We ran r2SCAN meta-GGA on antiperovskite Ca3GeN (remark: the magnetic order is undecided) and found that its net moment is 0.11 μB per atom.
We ran r2SCAN+rVV10 on GdV2O4 (Pnma) and found that its net moment is 0.00 μB per atom.
When Sc8Pd2Pt (C2/m) is calculated with r2SCAN meta-GGA (remark: the magnetic order is undecided), the net moment is 0.07 μB per atom.
We ran r2SCAN meta-GGA on LiMnSiO4 (Cmcm) and found that its net moment is 0.00 μB per atom.